Calculated properties

- Si–Sb bond cleavage in SiH2(OH)–SbH2 (cluster model of Sb-doped Si) by aqueous NH2O⁻, 3 further explicit waters, etchant at 1 mol/L, associative path: DLPNO-CCSD(T)/CBS//B3LYP-D4 plus ωB97M-V/SMD solvation (remark: this method missed its lab check) activation free energy at 25 °C (largest rise from the reactants or any earlier minimum) 40.6 kJ/mol, log10 of the pseudo-first-order Eyring rate constant per bond in s⁻¹ at 25 °C and 1 mol/L etchant 5.7
- aqueous-phase Si–N bond breaking by HF in silicon nitride modeled by the Si(OH)3-NHSiH3 cluster, 4 further explicit waters, etchant at 1 mol/L, associative path: ωB97M-V/SMD//B3LYP-D4 (remark: this method missed its lab check; ωB97M-V's Si-N barriers are far below those from measured etch rates) activation free energy at 25 °C (largest rise from the reactants or any earlier minimum) 50.5 kJ/mol, log10 of the pseudo-first-order Eyring rate constant per bond in s⁻¹ at 25 °C and 1 mol/L etchant 3.9, dilute-limit log k at 25 °C (k = second-order Eyring rate constant per bond in M⁻¹ s⁻¹) 3.9
- breaking of the Si–O bond in the SiO2 model compound SiF3-OSi(OH)3 by the HO2⁻ ion (its O–O bond remaining unbroken) under aqueous conditions, 3 further explicit waters, etchant at 1 mol/L, an alternative to the lowest path found, associative path: LC-ωPBE-D3(BJ)/SMD//B3LYP-D4 (remark: this method missed its lab check; the vibrations don't confirm a saddle) activation free energy at 25 °C (largest rise from the reactants or any earlier minimum) 42.9 kJ/mol
- cleavage of the Ge–Ge bond in the Ge cluster model Ge(GeH3)(OH)2-GeH3 by aqueous OH⁻, 1 further explicit water, etchant at 1 mol/L, associative path: ωB97M-V/C-PCM//B3LYP-D4 (remark: this method missed its lab check; with so few waters the barrier may be far off; ωB97M-V's barriers for Ge and SiGe are far above those from measured etch rates) activation free energy at 25 °C (largest rise from the reactants or any earlier minimum) 44.8 kJ/mol, log10 of the pseudo-first-order Eyring rate constant per bond in s⁻¹ at 25 °C and 1 mol/L etchant 4.9
- the aqueous cleavage of the Si-O bond of Si(OSiH3)F2-OSiH3 (a cluster model of SiO2) by OH⁻, 2 further explicit waters, etchant at 1 mol/L, associative path: r2SCAN-D4/SMD//B3LYP-D4 (remark: this method missed its lab check) activation free energy at 25 °C (largest rise from the reactants or any earlier minimum) 53.1 kJ/mol, log10 of the pseudo-first-order Eyring rate constant per bond in s⁻¹ at 25 °C and 1 mol/L etchant 3.5
- wet chemical oxidation of the Si-Si bond in silicon (cluster model SiH2(SiH3)-SiH3) by aqueous HO2⁻, 2 further explicit waters, etchant at 1 mol/L, multistep oxidation: ωB97M-V/SMD//B3LYP-D4 (remark: this method missed its lab check) activation free energy at 25 °C (largest rise from the reactants or any earlier minimum) 57.7 kJ/mol, log10 of the pseudo-first-order Eyring rate constant per bond in s⁻¹ at 25 °C and 1 mol/L etchant 2.7, dilute-limit log k at 25 °C (k = second-order Eyring rate constant per bond in M⁻¹ s⁻¹) 2.7
- aqueous cleavage of the Si-C bond of Si(OH)2F-CH2SiH3 (a cluster model of SiC or SiCO) by water (helped by NH3), 3 further explicit waters, etchant at 1 mol/L, associative path: ωB97M-V/C-PCM//B3LYP-D4 (remark: this method missed its lab check) activation free energy at 25 °C (largest rise from the reactants or any earlier minimum) 130.1 kJ/mol, log10 of the pseudo-first-order Eyring rate constant per bond in s⁻¹ at 25 °C and 1 mol/L etchant -10.0
- H3O⁺-promoted acid hydrolysis of the B–O bond of the B(OH)2–OSi(OH)3 cluster in water (model of borosilicate glass), 2 further explicit waters, etchant at 1 mol/L, associative path: r2SCAN-D4/SMD//B3LYP-D4 (remark: this method missed its lab check; probably too high, as the hydronium must stay beside the bond) activation free energy at 25 °C (largest rise from the reactants or any earlier minimum) 60.2 kJ/mol, log10 of the pseudo-first-order Eyring rate constant per bond in s⁻¹ at 25 °C and 1 mol/L etchant 2.2